## monoclinic CaGa$_4$O$_7$ (C2/c, monoclinic), Ga-site Rh (site 2 of 2), 1 of 8 replaced
DFT-HSE06 results
remark: doubtful
theoretical largest energy gap near the Fermi level: 2.463 eV

## Se2Cl (C2/m), Te substituting for Se (3-fold site), 1 in 24
r2SCAN50 results
theoretical largest energy gap near the Fermi level: 3.706 eV
theoretical gap between the highest occupied and lowest unoccupied levels: 3.706 eV

## Ba2MgGe2O7 (P-421m), Cl substituting for O (next to 1 Ge), 1 in 14
HISS results
theoretical largest energy gap near the Fermi level: 3.619 eV
theoretical gap between the highest occupied and lowest unoccupied levels: 1.856 eV
total magnetic moment per cell: 1 μ_B
largest on-site spin moment: 0.144 μ_B

## tetragonal Mg$_2$SnSiP$_4$ (I$\bar{4}$, tetragonal)
DFT-r2SCAN results
theoretical largest energy gap near the Fermi level: 1.971 eV
theoretical gap between the highest occupied and lowest unoccupied levels: 1.971 eV

## rhombohedral Mg$_2$Zn$_3$S$_3$Te$_2$ (R3m, rhombohedral), neutral vacancy on the S sublattice (site 1 of 3), supercell size: 30 atoms
DFT-HSE06 results
theoretical largest energy gap near the Fermi level: 1.355 eV
theoretical gap between the highest occupied and lowest unoccupied levels: 1.355 eV

## orthorhombic Pb$_4$SnS$_3$Se$_2$ (Imm2, orthorhombic), Pb-site Bi (site 4 of 4), 1 of 12 replaced
DFT-HSE06 results
theoretical largest energy gap near the Fermi level: 0.458 eV
theoretical gap between the highest occupied and lowest unoccupied levels: 0.000 eV

## monoclinic Zn$_6$S$_5$Se (Pm, monoclinic), neutral vacancy on the S sublattice (site 5 of 5), supercell size: 24 atoms
DFT-r2SCAN results
theoretical largest energy gap near the Fermi level: 1.819 eV
theoretical gap between the highest occupied and lowest unoccupied levels: 1.819 eV

## orthorhombic copper cadmium germanium sulfide, Cd-site Bi, 1 of 4 replaced
DFT-HSE06 results
remark: doubtful
theoretical largest energy gap near the Fermi level: 0.896 eV
observed: undoped Cu2CdGeS4 (orthorhombic, Pmn21): band gap = 2.05 eV